Computed values

Sc4HfRh5 (P4/mmm, No. 123) was studied in r²SCAN, where its average Bader volume of Sc equals 10.2 Å³, its average Bader volume of Hf equals 12.8 Å³ and its average Bader volume of Rh equals 22.8 Å³. Ruddlesden-Popper Ba3Zr2S7 (I4/mmm, No. 139) was studied in r2SCAN+rVV10, where its average Bader volume of Ba equals 27.7 Å³, its average Bader volume of Zr equals 11.9 Å³ and its average Bader volume of S equals 30.3 Å³. Ca2RhIrZn (Imm2) was studied in r²SCAN, where its average Bader volume of Ca equals 13.9 Å³, its average Bader volume of Rh equals 26.1 Å³, its average Bader volume of Ir equals 29.3 Å³ and its average Bader volume of Zn equals 18.4 Å³. NH4FeBP2O8(OH) (P2_1/c, No. 14) was studied in r2SCAN+U, where its average Bader volume of N equals 15.4 Å³, its average Bader volume of H equals 2.8 Å³, its average Bader volume of Fe equals 7.4 Å³, its average Bader volume of B equals 1.1 Å³, its average Bader volume of P equals 2.7 Å³ and its average Bader volume of O equals 15.3 Å³.